Calculated properties

TASK gives an O vacancy near the SiO2/Si(001) interface (model 3) (2.7 Å into the amorphous SiO2 from interface 1, at a site bonded to 2 Si) (remark: one site in one model; not converged with the cell's size; the same calculation in HSE06 missed its lab check) an effective correlation energy U_eff at charge state +1 of -3.60 eV.

HISS predicts that a near-interface carbon interstitial in SiO2/4H-SiC(1-100) (5.7 Å into the amorphous SiO2 from interface 1, bonded to 1 O + 1 Si at charge +2, bonded to 1 O + 2 Si at charge -2) (remark: one site in one model; includes a wider rearrangement of the stack; the same calculation in HSE06 missed its lab check) has an effective correlation energy U_eff at charge state +1 of 0.21 eV and an effective correlation energy U_eff at charge state 0 of 3.19 eV.